Calculations on the hydrogen-calcium pair (H(i)–Ca(Al)) in corundum (Al2O3) (charge -1, spin 1/2, about C1 symmetry, nucleus: H with 2 Al at 1.91 to 1.99 Å and 6 O at 1.98 to 2.15 Å, part of the defect and with the most spin) with HSE06 hybrid DFT (remark: this charge is never the stable one) yield a ¹H A-tensor principal component of least magnitude of 1395 MHz, an intermediate-magnitude principal value of the ¹H hyperfine tensor of 1399 MHz and a ¹H principal hyperfine coupling constant (largest in magnitude) of 1419 MHz.

Calculations on Al on Si's site next to interstitial H in HfSiO4 [I41/amd] (charge -1, spin 1/2, about C1 symmetry, nucleus: H with 4 O at 1.90 to 2.13 Å, 1 Al at 1.93 Å and 1 Si at 1.95 Å, part of the defect and with the most spin) with HSE06 hybrid DFT (remark: this charge is never the stable one) yield a ¹H A-tensor principal component of least magnitude of 1212 MHz, an intermediate-magnitude principal value of the ¹H hyperfine tensor of 1229 MHz and a ¹H principal hyperfine coupling constant (largest in magnitude) of 1232 MHz.

Calculations on C on N's site next to interstitial H in h-BN [P63/mmc] (at the measured lattice, charge -1, spin 1/2, about C3v symmetry, nucleus: H with 1 C at 1.29 Å, part of the defect and with the most spin) with HSE06 hybrid DFT (remark: this charge is never the stable one) yield a ¹H A-tensor principal component of least magnitude of 209 MHz, an intermediate-magnitude principal value of the ¹H hyperfine tensor of 209 MHz and a ¹H principal hyperfine coupling constant (largest in magnitude) of 272 MHz.